Simulation summary

compound  symmetry  system  functional  remark  result
TaNbWSi$_{6}$  Fmm2, #42  -  r²SCAN  -  DOS within ~0.4 eV of E$_{F}$ 0.239 states/eV per atom
Pt3TeSSe4  P3m1  Bi substituting for Se (site 4 of 4), 1 in 16  OFR2  -  DOS within ~0.4 eV of E$_{F}$ 0.283 states/eV per atom
PtNi2CuAl4  P4mm  -  HSE  -  DOS within ~0.4 eV of E$_{F}$ 0.263 states/eV per atom
WTi2VO8  Cmmm  neutral W-on-Ti antisite, 24-atom cell  GGA-PBEsol  not the ground state  DOS within ~0.4 eV of E$_{F}$ 0.430 states/eV per atom; degree of spin polarisation around E$_{F}$ 23.94 %; net spin magnetisation per cell 2.831 μ_B; highest spin moment of any atom 1.503 μ_B
SrLaAg$_{10}$  Pmmm, #47  substitutional gold on the silver site (site 2 of 5), on 1 of 20 sublattice sites  r²SCAN  -  DOS within ~0.4 eV of E$_{F}$ 0.476 states/eV per atom
La$_{2}$PtAl$_{3}$  R$\bar{3}$m, #166  neutral lanthanum monovacancy, calculated in a cell of 24 atoms  GGA-PBEsol  -  DOS within ~0.4 eV of E$_{F}$ 0.614 states/eV per atom
Ti$_{3}$Cu$_{2}$O  P4$_{1}$32, #213  neutral copper monovacancy, calculated in a cell of 24 atoms  GGA-PBEsol  -  DOS within ~0.4 eV of E$_{F}$ 0.964 states/eV per atom
TiSnS4  Pnc2  Al substituting for Sn, 1 in 4  GGA-PBEsol  -  DOS within ~0.4 eV of E$_{F}$ 0.359 states/eV per atom